DFT results

Q: What does r2SCAN+rVV10 give for the reaction Ru(EtCp)2 → C14H17Ru* + H* (by C-H scission; Ru(EtCp)2 = bis(ethylcyclopentadienyl)ruthenium) at a full inhibitor layer of acetic acid (bound by AcOH + OH* → C2H3O2* + H2O; 3.8 per nm²) on native-oxide model for ruthenium consisting of a disordered RuO2 layer on Ru(0001) with 3.8 OH per square nanometre (slab cell with a surface area of 1.57 nm²) (remark: not checked against measurements; an unconfirmed saddle; one patch of a glass that a learned potential made)?
A: The apparent barrier (transition state vs. separated reactants) is 0.69 eV, the surface reaction barrier starting from the adsorbed state is 1.88 eV and the transition-state energy difference between the inhibited and uninhibited surfaces (inhibited − uninhibited, each at its best site) is 1.11 eV.

Task: estimate the transition-state theory on HSE06-D3(BJ)//r2SCAN+rVV10 result for the reaction C4H7O2* + H2 → nPrCOOH + H* at a full inhibitor layer of butanoic acid (bound by nPrCOOH + OH* → C4H7O2* + H2O; 4.5 per nm²) on OH-terminated amorphous Al2O3 (7.2 OH nm⁻²) (1.11 nm² surface unit cell, gas-phase pressure of 10 Pa) (remark: r2SCAN+rVV10 missed its lab check on layers' densities and losses; a higher saddle may lie on the way; one patch of a glass that a learned potential made; the loss may only thin the layer; the reference surface relaxed to a lower form; the slab has a lower form).
Answer: log10(r_net / s⁻¹) per site at 150 °C, competing reactions neglected -18.8, log10(r_net / s⁻¹) per site at 250 °C, competing reactions neglected -14.7, log10(r_net / s⁻¹) per site at 350 °C, competing reactions neglected -11.9 and log10(r_net / s⁻¹) per site at 450 °C, competing reactions neglected -9.8

Q: What does r2SCAN+rVV10 give for the reaction O-H* + Ru(PhEt)(Et-chd) → O-Ru(Et-chd)(PhEt·H)* (Ru(PhEt)(Et-chd) = (1-ethyl-1,4-cyclohexadiene)(ethylbenzene)ruthenium) on TiN(111) + 1 ML O (next-layer N sites) + 1/3 ML H (on O) (slab cell with a surface area of 0.93 nm²) (remark: the path runs on past a lower product)?
A: The H–C bond length of the newly formed bond in the product is 1.17 angstrom and the Ru–O bond length of the newly formed bond in the product is 2.21 angstrom.

Q: What does transition-state theory on rev-vdW-DF2//r2SCAN+rVV10 give for the reaction Hf(NMe2)4 → Hf(NMe2)3* + NMe2* (Hf(NMe2)4 = tetrakis(dimethylamido)hafnium) at a full inhibitor layer of aniline (bound by aniline → C6H6N* + H*; 2.7 per nm²) on clean NiSi(010) (Pnma setting, b the shortest axis) (1.13 nm² surface unit cell, gas-phase pressure of 10 Pa) (remark: not checked against measurements; from a constrained structure, not a true saddle; the product can fall back, so it assumes a further step that takes 1 s; the slab has a lower form; with estimated vibrations)?
A: The log10(r_net / s⁻¹) per site at 150 °C, competing reactions neglected is -39.9, the log10(r_net / s⁻¹) per site at 250 °C, competing reactions neglected is -36.2 and the log10(r_net / s⁻¹) per site at 350 °C, competing reactions neglected is -33.7.

Q: What does transition-state theory on HSE06-D3(BJ)//r2SCAN+rVV10 give for the reaction O-H* + MoCl5 → O-MoCl4* + HCl on amorphous Si2N2O (1.7 NH2/nm², 3.4 OH/nm², 3.4 NH/nm²) (1.18 nm² surface unit cell, gas-phase pressure of 10 Pa) (remark: r2SCAN+rVV10 missed its lab check on sticking probabilities; includes a surface proton's move; its edge-sharing tetrahedra may be unusually reactive; one patch of a glass that a learned potential made; the products lie above the transition state; the saddle may be that of another motion; the slab has a lower form)?
A: The Arrhenius activation energy of the reaction from the adsorbed state at 250 °C is 0.55 eV and the log10 of the first-order rate constant for reaction of the adsorbed species, in s⁻¹, at 250 °C is 8.9.

Q: What does transition-state theory on r2SCAN+rVV10 give for the reaction [C7H18NO2Si]* + Ru(tmm)(CO)3 → [C7H18NO2Si]Ru(tmm)(CO)2* + CO (Ru(tmm)(CO)3 = tricarbonyl(trimethylenemethane)ruthenium) at a full inhibitor layer of (3-aminopropyl)triethoxysilane (bound by APTES + H* → SiC7H18NO2* + C2H6O; 0.7 per nm²) on methylated a-SiO2 representing SiOCH, with surface densities of 2.8 nm⁻² for Si-CH3 and 1.4 nm⁻² for OH (1.45 nm² surface unit cell, gas-phase pressure of 10 Pa) (remark: not checked against measurements; an unconfirmed saddle; one patch of a glass that a learned potential made; the slab may have a lower form; with estimated vibrations)?
A: The Arrhenius activation energy of the reaction from the adsorbed state at 250 °C is 1.82 eV, the log10 of the prefactor of the reaction from the adsorbed state in s⁻¹ at 250 °C is 13.1, the log10 of the first-order rate constant for reaction of the adsorbed species, in s⁻¹, at 250 °C is -4.4, the lg(k_rev/s⁻¹), T = 250 °C is 3.7 and the log10 of the reactive uptake coefficient at 250 °C is -16.8.

Task: estimate the transition-state theory on rev-vdW-DF2//r2SCAN+rVV10 (no better than guessing on published processes) result for the initial uptake of Mo(CO)6 with no inhibitor on bare Mo(110) versus chlorinated monoclinic HfO2(-111), with 2.3 terminal Cl and 6.9 bridging Cl per nm² (precursor at 10 Pa) (remark: this method missed its lab check on sticking probabilities; first steps on ideal surfaces, not a film's selectivity; this approach missed its lab check on selectivity; uptake on Mo(110) may be too high).
Answer: decadic logarithm of the precursor uptake rate on Mo(110) divided by that on chlorinated HfO2 at 150 °C 16.8, decadic logarithm of the precursor uptake rate on Mo(110) divided by that on chlorinated HfO2 at 250 °C 14.1 and decadic logarithm of the precursor uptake rate on Mo(110) divided by that on chlorinated HfO2 at 350 °C 12.2

Q: What does RPBE//r2SCAN+rVV10 give for the reaction C4H10N* + H2 → BuNH2 + H* at a full inhibitor layer of butylamine (bound by BuNH2 → C4H10N* + ½ H2; 2.5 per nm²) on Ru(0001) (clean surface) (slab cell with a surface area of 1.57 nm²) (remark: r2SCAN+rVV10 missed its lab check on layers' densities and losses)?
A: The energy of the adsorbed products relative to the separated reactants is -1.24 eV, the E(separated products) − E(separated reactants) is -1.33 eV and the energy cost of desorbing the volatile by-product is -0.09 eV.

Task: estimate the transition-state theory on HSE06-D3(BJ)//r2SCAN+rVV10 result for the reaction [C2H4S2]H* + Ru(EtCp)2 → [C2H4S2]Ru(EtCp)* + EtCpH (Ru(EtCp)2 = bis(ethylcyclopentadienyl)ruthenium) at a full inhibitor layer of 1,2-ethanedithiol (bound by ethanedithiol + NH2* → C2H5S2* + NH3; 3.4 per nm²), less one molecule per cell, on amorphous Si3N4 surface with 4.3 NH2 nm⁻² and 4.3 NH nm⁻² (1.16 nm² surface unit cell, gas-phase pressure of 10 Pa) (remark: not checked against measurements; a lower path may exist; its edge-sharing tetrahedra may be unusually reactive; one patch of a glass that a learned potential made; the reference layer relaxed to a lower form; the slab has a lower form; with estimated vibrations).
Answer: Arrhenius activation energy of the reaction from the adsorbed state at 250 °C 1.77 eV, log10 of the first-order rate constant for reaction of the adsorbed species, in s⁻¹, at 250 °C -3.2, lg(k_rev/s⁻¹), T = 250 °C 4.0 and log10 of the forward turnover frequency in s⁻¹ at 250 °C, neglecting the reverse reaction -9.5

Q: What does transition-state theory on rev-vdW-DF2//r2SCAN+rVV10 give for H2 adsorbed on hydroxylated monoclinic ZrO2(-111), with 4.5 bridging OH per nm², carrying the product of Ru(acac)2(CO)2 → Ru(acac)(CO)2* + acac* (1.33 nm² surface unit cell, gas-phase pressure of 10 Pa) (remark: not checked against measurements; the precursor's own reaction is doubtful)?
A: The common logarithm of the fraction of sites occupied by the intact molecule at equilibrium at 250 °C, disregarding reactions is -7.5.

Q: What does transition-state theory on r2SCAN+rVV10 give for the reaction [C4H9S]* + Mo(NtBu)2(NMe2)2 → NMe2* + [C4H9S]Mo(NtBu)2(NMe2) (Mo(NtBu)2(NMe2)2 = bis(tert-butylimido)bis(dimethylamido)molybdenum) at a full inhibitor layer of butanethiol (bound by BuSH → C4H9S* + ½ H2; 6.1 per nm²) on W(110) (clean surface) (1.48 nm² surface unit cell, gas-phase pressure of 10 Pa) (remark: not checked against measurements; an inhibitor lifts off the surface, over an unknown barrier; from a constrained structure, not a true saddle; the final products' energy is unknown; with estimated vibrations)?
A: The log10(r_net / s⁻¹) per site at 150 °C, competing reactions neglected is -103.2, the log10(r_net / s⁻¹) per site at 250 °C, competing reactions neglected is -84.7 and the log10(r_net / s⁻¹) per site at 350 °C, competing reactions neglected is -72.2.

Q: What does transition-state theory on ωB97M-V//r2SCAN+rVV10 give for Hf(NO3)4 adsorbed on a full inhibitor layer of butanethiol (bound by BuSH + OH* → C4H9S* + H2O; 3.3 per nm²), less one molecule per cell, on OH-terminated amorphous HfO2 (6.7 OH nm⁻²) (slab cell with a surface area of 1.19 nm²) (remark: not checked against measurements; one patch of a glass that a learned potential made; with estimated vibrations)?
A: The Arrhenius activation energy Ea,des for desorption of the intact molecule, T = 250 °C is 1.73 eV, the log10 of the molecular desorption rate constant in s⁻¹ at 150 °C is -1.3, the log10 of the molecular desorption rate constant in s⁻¹ at 250 °C is 2.7 and the log10 of the molecular desorption rate constant in s⁻¹ at 350 °C is 5.4.

Task: estimate the transition-state theory on optB88-vdW//r2SCAN+rVV10 result for the reaction Ge-H* + RuO4 → Ge-(RuO4·H)* on H/Si0.5Ge0.5(100)-(2×1) (two H per dimer, one on each atom) (1.22 nm² surface unit cell, gas-phase pressure of 10 Pa) (remark: r2SCAN+rVV10 missed its lab check on sticking probabilities; a lower, reacted state exists; one random arrangement of the alloy; with estimated vibrations).
Answer: log10 of the first-order rate constant for reaction of the adsorbed species, in s⁻¹, at 250 °C 11.8

Q: What does rev-vdW-DF2//r2SCAN+rVV10 give for the reaction C4H3S* + H2O → thiophene + OH* at a full inhibitor layer of thiophene (bound by thiophene → C4H3S* + ½ H2; 4.7 per nm²) on Cu(111) (clean surface) (slab cell with a surface area of 1.48 nm²) (remark: r2SCAN+rVV10 missed its lab check on layers' densities and losses; a higher saddle may lie on the way; includes a rearrangement of the surface; other bonds change too; the reference surface relaxed to a lower form; the surface rearranged as it relaxed)?
A: The surface reaction barrier starting from the adsorbed state is 0.94 eV.

Task: estimate the transition-state theory on rev-vdW-DF2//r2SCAN+rVV10 result for the reaction Ru(dmbd)(CO)3 → Ru(dmbd)(CO)2* + CO* (Ru(dmbd)(CO)3 = tricarbonyl(2,3-dimethylbutadiene)ruthenium) on bare TiC(100) (1.21 nm² cell, gas at 10 Pa) (remark: this method missed its lab check on sticking probabilities; the product can fall back, so it assumes a further step that takes 1 s).
Answer: log10(r_net / s⁻¹) per site at 150 °C, competing reactions neglected 2.4, log10(r_net / s⁻¹) per site at 250 °C, competing reactions neglected 2.0, log10(r_net / s⁻¹) per site at 350 °C, competing reactions neglected -0.7 and log10(r_net / s⁻¹) per site at 450 °C, competing reactions neglected -2.7

Q: What does RPBE//r2SCAN+rVV10 give for H2 adsorbed on a full inhibitor layer of 3-hexyne (bound by hexyne → C6H9* + ½ H2; 3.0 per nm²) on Pt(111) (clean surface) (slab cell with a surface area of 1.67 nm²) (remark: r2SCAN+rVV10 missed its lab check on layers' densities and losses)?
A: The molecular adsorption energy (negative if bound) is 0.03 eV.

Task: estimate the transition-state theory on r2SCAN+rVV10 result for tetrakis(dimethylamido)hafnium adsorbed on a full inhibitor layer of ethanol (bound by EtOH + OH* → C2H5O* + H2O; 5.7 per nm²), less one molecule per cell, on wurtzite-type CoO(0001) surface with a bridging OH coverage of 5.7 nm⁻² (model of the native oxide of Co) (1.40 nm² surface unit cell, gas-phase pressure of 10 Pa) (remark: not checked against measurements; with estimated vibrations).
Answer: common logarithm of the fraction of sites occupied by the intact molecule at equilibrium at 250 °C, disregarding reactions -9.7

Task: estimate the transition-state theory on rev-vdW-DF2//r2SCAN+rVV10 result for HfCl4 adsorbed on a full inhibitor layer of acetylacetone (enol) (bound by Hacac + OH* → C5H7O2* + H2O; 2.8 per nm²), less one molecule per cell, on Cu2O(100) slab with 5.6 bridge-bonded OH per nm² (native Cu oxide model) (slab cell with a surface area of 1.43 nm²) (remark: not checked against measurements; with estimated vibrations).
Answer: Arrhenius activation energy Ea,des for desorption of the intact molecule, T = 250 °C 1.57 eV, log10 of the molecular desorption rate constant in s⁻¹ at 150 °C -1.5, log10 of the molecular desorption rate constant in s⁻¹ at 250 °C 2.0 and log10 of the molecular desorption rate constant in s⁻¹ at 350 °C 4.5

Task: estimate the transition-state theory on HSE06-D3(BJ)//r2SCAN+rVV10 (no better than guessing on published processes) result for the initial uptake of (2,4-dimethylpentadienyl)(ethylcyclopentadienyl)ruthenium with no inhibitor on a-WO3 vs. a-SiO2 substrate pair (the former modeling W native oxide with 4.1 OH/nm², the latter with 4.1 OH/nm²) (precursor pressure of 10 Pa) (remark: r2SCAN+rVV10 missed its lab check on sticking probabilities; first steps on ideal surfaces, not a film's selectivity; one patch of a glass that a learned potential made; the slab has a lower form; this approach missed its lab check on selectivity; uptake on SiO2 is rough).
Answer: log10 of the uptake rate ratio, surface-oxidized W versus SiO2, 250 °C 6.2 and log10 of the uptake rate ratio, surface-oxidized W versus SiO2, 350 °C 5.0

Task: estimate the transition-state theory on optB88-vdW//r2SCAN+rVV10 result for bis(ethylcyclopentadienyl)ruthenium adsorbed on Ir(111) (clean surface) (1.02 nm² surface unit cell, gas-phase pressure of 10 Pa) (remark: not checked against measurements; crowded by its periodic images; the adsorbed molecule has a nearly broken bond).
Answer: common logarithm of the fraction of sites occupied by the intact molecule at equilibrium at 250 °C, disregarding reactions 0.0

Q: What does transition-state theory on r2SCAN+rVV10 give for the reaction C2H3O2* → C2H3O* + O* at a full inhibitor layer of acetic acid (bound by AcOH → C2H3O2* + ½ H2; 5.2 per nm²) on bare cubic TaN(100), distorted (slab cell with a surface area of 1.54 nm²) (remark: this method missed its lab check on layers' densities and losses; a structure isn't fully relaxed; the ideal slab's distortion is peculiar to this cell; with estimated vibrations)?
A: The log10 A_fwd (pre-exponential in s⁻¹, T = 250 °C) is 13.5 and the decadic logarithm of the rate constant for the forward step in s⁻¹ at 250 °C is -7.4.

Task: estimate the transition-state theory on rev-vdW-DF2//r2SCAN+rVV10 result for the reaction MoO2Cl2 → MoO2Cl* + Cl* at a full inhibitor layer of 1,3-diisopropylimidazol-2-ylidene (bound by IiPr → C9H15N2* + ½ H2; 2.0 per nm²), less one molecule per cell, on bare Mo(110) (1.54 nm² cell, gas at 10 Pa) (remark: not checked against measurements; an upper limit; with estimated vibrations).
Answer: log10(r_net / s⁻¹) per site at 250 °C, competing reactions neglected 4.2, log10(r_net / s⁻¹) per site at 400 °C, competing reactions neglected 4.2 and log10(r_net / s⁻¹) per site at 550 °C, competing reactions neglected 4.1

Task: estimate the transition-state theory on HSE06-D3(BJ)//r2SCAN+rVV10 result for the reaction HfCl4 → HfCl3* + Cl* at a full inhibitor layer of aniline (bound by aniline + OH* → C6H6N* + H2O; 3.3 per nm²), less one molecule per cell, on La2O3(0001) (hexagonal, hydroxylated, 10.0 OH/nm²) (1.20 nm² surface unit cell, gas-phase pressure of 10 Pa) (remark: not checked against measurements; from a constrained structure, not a true saddle; the inhibitors move aside, over an unknown barrier; the slab has a lower form; the surface has many forms, and lower ones may exist; with estimated vibrations).
Answer: log10 of the first-order rate constant for reaction of the adsorbed species, in s⁻¹, at 250 °C 9.0

Task: estimate the transition-state theory on rev-vdW-DF2//r2SCAN+rVV10 result for the reaction O-H* + MoO2Cl2 → O-MoO2Cl* + HCl at a full inhibitor layer of (dimethylamino)trimethylsilane (bound by SiMe3(NMe2) + H* → SiC3H9* + C2H7N; 2.3 per nm²) on hydroxylated rutile SnO2(110), with 4.7 terminal OH and 4.7 bridging OH per nm² (1.29 nm² cell, gas at 10 Pa) (remark: not checked against measurements; from a constrained structure, not a true saddle; sensitive to the slab's thickness; the products lie above the transition state; with estimated vibrations).
Answer: log10(r_net / s⁻¹) per site at 250 °C, competing reactions neglected -8.3, log10(r_net / s⁻¹) per site at 400 °C, competing reactions neglected -5.9 and log10(r_net / s⁻¹) per site at 550 °C, competing reactions neglected -4.5

Task: estimate the transition-state theory on HSE06-D3(BJ)//r2SCAN+rVV10 result for RuO4 adsorbed on OH-terminated amorphous InGaZnO4 (6.9 OH nm⁻²) (1.16 nm² surface unit cell, gas-phase pressure of 10 Pa) (remark: not checked against measurements; one patch of a glass that a learned potential made; the slab has a lower form).
Answer: common logarithm of the fraction of sites occupied by the intact molecule at equilibrium at 250 °C, disregarding reactions -5.7

Task: estimate the transition-state theory on rev-vdW-DF2//r2SCAN+rVV10 (no better than guessing on published processes) result for the initial uptake of MoOCl4 with no inhibitor on hydrogen-terminated silicon (100) (2×1, one hydrogen per dimer atom) compared to amorphous SiO2 with 4.1 OH groups per square nanometer (precursor pressure of 10 Pa) (remark: this method missed its lab check on sticking probabilities; first steps on ideal surfaces, not a film's selectivity; one patch of a glass that a learned potential made; the limits are for a further step that takes 1 s or no time; the slab has a lower form; this approach missed its lab check on selectivity; uptake on H-terminated Si is rough).
Answer: decadic logarithm of the rate of uptake on H-terminated Si normalised to that on SiO2 (lower bound, 250 °C) -5.7, decadic logarithm of the rate of uptake on H-terminated Si normalised to that on SiO2 (lower bound, 400 °C) -5.6, decadic logarithm of the rate of uptake on H-terminated Si normalised to that on SiO2 (lower bound, 550 °C) -6.5, upper bound on log10 of the ratio of the uptake rate on H-terminated Si to that on SiO2 at 250 °C -2.7, upper bound on log10 of the ratio of the uptake rate on H-terminated Si to that on SiO2 at 400 °C -2.0 and upper bound on log10 of the ratio of the uptake rate on H-terminated Si to that on SiO2 at 550 °C -1.5

Q: What does rev-vdW-DF2//r2SCAN+rVV10 give for the reaction [C5H5N]* + Ru(tmm)(CO)3 → [C5H5N]Ru(tmm)(CO)2* + CO (Ru(tmm)(CO)3 = tricarbonyl(trimethylenemethane)ruthenium) at a full inhibitor layer of pyridine (bound by pyridine → C5H4N* + H*; 2.0 per nm²), less one molecule per cell, on amorphous MoO3 surface bearing 4.1 OH groups per square nanometer, a model of the native oxide on Mo metal (slab cell with a surface area of 1.46 nm²) (remark: not checked against measurements; a structure isn't fully relaxed; from a constrained structure, not a true saddle; one patch of a glass that a learned potential made)?
A: The apparent barrier (transition state vs. separated reactants) is 1.83 eV and the surface reaction barrier starting from the adsorbed state is 2.49 eV.